Calculations on natrite (CNa2O3) with r2SCAN yield an energy above hull of 0.0 meV/atom, a cohesive energy of 4.92 eV/atom and a density of 2.61 g/cm³. When CNa2O3 (C2/m) is measured, the cohesive energy is 2809.5 kJ/mol (enthalpy of atomisation at 298.15 K) and the density is 2.5 g/cm³ (298 K). With r2SCAN + SOC, we obtain for p-type transport in BaLa2O5Pd [P4/mbm] a Seebeck coefficient at 300 K (doping 1e+18 per cm³) of 741 μV/K, a Seebeck coefficient at 300 K (doping 1e+19 per cm³) of 542 μV/K, a Seebeck coefficient at 300 K (doping 1e+20 per cm³) of 345 μV/K and a Seebeck coefficient at 300 K (doping 1e+21 per cm³) of 153 μV/K. With HSE06, we obtain for the P 2p3/2 core level of Zr2AsPS2 [Imm2] a binding energy from the Fermi level of 128.14 eV. With r2SCAN and r2SCAN+rVV10, we obtain for Al2MgSe2Te2 [C2] (remark: signs depend on the cell's orientation) a Pockels coefficient (r41) of -0.34 pm/V and a Pockels coefficient (r63) of -0.26 pm/V. With r2SCAN+U, we obtain for AlCr2GaO6 [R3] (T = 300 K) a frequency below which heat is carried in 100 nm grains (50%) of 127 cm-1 and a frequency below which heat is carried in 100 nm grains (90%) of 307 cm-1. Calculations on MnO3Ti [R3c] (T = 300 K) with r2SCAN+U yield a lattice thermal conductivity of 7.5 W/(m K), an isotopically pure lattice thermal conductivity of 7.5 W/(m K), a lattice thermal conductivity in 100 nm grains of 5.0 W/(m K), a lattice thermal diffusivity of 2.5 mm²/s, an isochoric heat capacity of 2.99 MJ/(m³ K) and a heat capacity weighted anharmonic linewidth percent of frequency of 2.3. With HSE06 + SOC, we obtain for electrons in the conduction band of AsBCa3O3 [P6_3/mmc] a highest power factor over relaxation time (300 K) of 12 ×10¹⁰ W/(m K² s), a highest power factor over relaxation time (600 K) of 37 ×10¹⁰ W/(m K² s) and a highest power factor over relaxation time (900 K) of 59 ×10¹⁰ W/(m K² s). Calculations on TaCl4 [C2/m] (at 300 K) with r2SCAN+rVV10 yield a cubic forces at classical thermal displacements percent of harmonic of 16, a four phonon percent of heat carrying phonons scattering of 19 and a tunnelling percent of conductivity of 4. With r2SCAN, we obtain for orthorhombic Cu2S4SiZn an isochoric specific heat at 298 K of 0.501 J/(g K). With r2SCAN, we obtain for N2Sc4Se3 [C2/m] (T = 600 K) a lattice thermal conductivity of 2.5 W/(m K), an isotopically pure lattice thermal conductivity of 2.5 W/(m K), a lattice thermal conductivity in 100 nm grains of 2.1 W/(m K), a lattice thermal diffusivity of 1.2 mm²/s, an isochoric heat capacity of 2.08 MJ/(m³ K) and a heat capacity weighted anharmonic linewidth percent of frequency of 3.6. Calculations on CuAuAl2Te4 [I-4] with r2SCAN and r2SCAN+rVV10 yield a static permittivity of 11.3. Calculations on Co3O4 [Fd-3m] with PBEsol+U yield a highest polar longitudinal frequency of 699 cm-1.